{"compound": "hexagonal MgGa2", "space_group": "P6/mmm, no. 191", "measured": "MgGa2 (phase not stated): formation enthalpy = -34.2 kJ/mol (referred to solid Mg and solid Ga)", "method": "r²SCAN", "E_f [eV per atom]": -0.09}
{"compound": "monoclinic Fe2O(OH)2Cl2", "space_group": "C2/m, no. 12", "method": "r²SCAN+rVV10", "E_f [eV per atom]": -1.26}
{"compound": "hexagonal Ni2O(CN2)", "space_group": "P-6m2, no. 187", "method": "r²SCAN+rVV10", "E_f [eV per atom]": -0.36}
{"compound": "monoclinic CsIrO4", "space_group": "C2/c, no. 15", "method": "r²SCAN", "E_f [eV per atom]": -0.99}
{"compound": "Na5Fe4O9", "space_group": "Imm2", "method": "r²SCAN+U", "E_f [eV per atom]": -1.63}
{"compound": "hexagonal NbFe3B2", "space_group": "P6/mmm, no. 191", "method": "GGA-PBE", "E_f [eV per atom]": -0.36}
{"compound": "FeGaN2", "space_group": "I-42d", "method": "r²SCAN+rVV10", "E_f [eV per atom]": -0.39}
{"compound": "Ti2WCrOs4", "space_group": "I4/mmm", "method": "r²SCAN", "E_f [eV per atom]": -0.32}
{"compound": "rhombohedral SrCu2Al", "space_group": "R-3m, no. 166", "method": "GGA-PBE", "E_f [eV per atom]": -0.25}
{"compound": "Au2MnIn", "space_group": "Fm-3m", "method": "r²SCAN", "E_f [eV per atom]": -0.25}
{"compound": "orthorhombic Y2Co2Al", "space_group": "Immm, no. 71", "method": "r²SCAN", "E_f [eV per atom]": -0.27}
{"compound": "tetragonal SrEuRu4Ge4", "space_group": "P4/mmm, no. 123", "method": "r²SCAN", "E_f [eV per atom]": -0.57}